First-principles data

Formula; Symmetry; Case; Functional; Remark; Result
quartz (silica); P3₂21; hafnium–hydrogen defect pair (Hf_Si–Hᵢ), charge -1, atom: Si with 4 O at 1.63 to 1.67 Å and 1 H at 1.77 Å, 1.8 Å from the defect; PBEsol ΔSCF on r²SCAN geometries; "such values missed their lab check; the frozen core may make Si's shifts 10 to 20% too large"; Si 2p binding energy shift with respect to the pristine bulk -1.82 eV
bare tungsten(110); -; "tricarbonyl(cycloheptatriene)molybdenum adsorbed on a full inhibitor layer of acetylacetone (enol) (bound by Hacac → C5H7O2* + ½ H2; 2.7 per nm²), less one molecule per cell,, 1.48 nm² surface unit cell"; transition-state theory on rev-vdW-DF2//r²SCAN+rVV10; "not checked against measurements; with estimated vibrations"; "molecular desorption activation energy from the local Arrhenius slope at 250 °C 3.78 eV; log10 of the rate constant for non-dissociative desorption in s⁻¹ at 150 °C -23.5; log10 of the rate constant for non-dissociative desorption in s⁻¹ at 250 °C -14.8; log10 of the rate constant for non-dissociative desorption in s⁻¹ at 350 °C -9.0"
bixbyite In₂O₃ exposing an adsorbate-free (111) plane; -; Cl atom (bonded to 2 In of the surface) of the adsorbed product of the step HfCl4 → HfCl3* + Cl*, adsorption density 0.56 nm⁻²; r²SCAN on r²SCAN+rVV10 geometries; the product may have lower forms; "Cl Bader charge (ground state) -0.64 e; net Bader charge of the core-ionized chlorine atom, core-hole charge included 0.04 e; change in adsorbate Bader electron population from the ground state to the core-hole state (overestimates electron transfer) 0.27"
indium gallium zinc oxide; R3m; magnesium dopant on an indium site (Mg_In), ordered structure, charge state +1, phonon-carrier scattering neglected, directionally averaged; HSE06 (partly with r²SCAN force constants) + T-matrix and Boltzmann transport; "the same calculation in r2SCAN missed its lab check on dopants that give free carriers; the defect's scattering is probably a little low; the real, disordered material conducts heat much less well"; "critical defect concentration for a 10% drop in κL at 300 K 2.8e+19 per cm³; critical defect concentration for a 50% drop in κL at 300 K 4.8e+20 per cm³"
elementary step TiBr₂* + H* → TiBr* + HBr* on C49-phase TiSi₂(021) with Si termination (axis order a < c < b); -; -; harmonic transition-state theory on optB88-vdW//rev-vdW-DF2; the same calculation in rev-vdW-DF2 missed its lab check on barriers; "log10 of the forward rate constant in site⁻¹ s⁻¹ at 200 °C and unit coverages -2.9; log10 of the forward rate constant in site⁻¹ s⁻¹ at 300 °C and unit coverages -0.1; log10 of the forward rate constant in site⁻¹ s⁻¹ at 400 °C and unit coverages 1.9; 300 °C reverse rate constant per site at unit coverages, log10(k/s⁻¹) 11.3"
Ru(0001), with a quarter layer of O in hcp hollows (2×2); -; "C atom (bonded to 3 H and C; one of 4 alike) of intact adsorbed SiH3(NiPr2), coverage 0.99 per nm²"; RPBE ΔSCF on r²SCAN+rVV10 geometries; "its lab check passed, but had no case like this; at best metastable, as a reacted form is lower; the hole is probably overscreened in this small cell"; C 1s XPS peak position on a Fermi-referenced binding-energy scale calibrated with one measured line 284.45 eV
(111) face of silicon with every top atom singly terminated by hydrogen and a subsequent HCl loading of 2.6 nm⁻²; -; recoil ejection of SiCl3 from the surface, outward momentum normal to the surface imparted to the entire SiCl₃ moiety, attached via 1 Si–Si bond with its Si lying 0.82 Å beneath the topmost atom, 1.15 nm² simulation cell, 0 K; HSE06 on r²SCAN geometries; the same calculation in r2SCAN missed its lab check on differences between elements' cohesive energies; energy required to fully detach neutral SiCl₃ without re-optimisation of either fragment 2.78 eV
polar orthorhombic hafnia; Pca2₁; nitrogen dopant on an oxygen site (N_O), charge +2, spin 1/2, on the O site with 3 Hf at a mean 2.10 Å, about C1 symmetry, nucleus: O with 3 Hf at 2.05 to 2.14 Å, 2.54 Å from the atom with the most spin; PBEsol on HSE06 geometries; the electron may be partly the host's own; "isotropic ¹⁷O hyperfine constant A_iso -9.05 MHz; uniaxial hyperfine constant b of the oxygen-17 nucleus (A∥ = a + 2b) -7.78 MHz; ¹⁷O CQ 1.46 MHz; Voronoi atomic spin population ρ 0.049 electrons"
Co at the Σ11 (113)[11̄0] symmetric tilt grain boundary in fcc Rh; -; substituted for Rh, areal solute concentration 1.19 atoms/nm²; PBEsol + Landauer transport; "the same calculation in r2SCAN missed its lab check on pure metals' clean boundaries; what a magnetic solute adds depends strongly on the functional; may not be converged"; "spin-up specific resistance 0.463 fΩ m²; RA of the spin-down channel alone 0.430 fΩ m²"
reaction H2* + F* → HF* + H* on Al-terminated γ-TiAl(110); -; -; rev-vdW-DF2; not checked against measurements; ΔE of reaction with adsorbates at infinite separation 0.68 eV
p(2×2)-O/Ir(111) (0.25 ML, fcc hollow); -; Si atom (bonded to 4 C) of intact adsorbed SiMe4, adsorption density 0.98 nm⁻²; RPBE ΔSCF on r²SCAN+rVV10 geometries; not checked against measurements; core-level Si 2p3/2 binding-energy shift (relative to Si bonded to 4 C in gaseous SiMe4, after adding the adsorbate-free surface's work function) -0.45 eV
Mo(110) slab with an adatom; -; reaction Mo* + 3 CO(g) → Mo(CO)3(g) at the added Mo atom (originally bonded to 4 Mo), surface unit cell of 1.75 nm²; rev-vdW-DF2//r²SCAN+rVV10; not checked against measurements; net reaction energy per atom removed -0.63 eV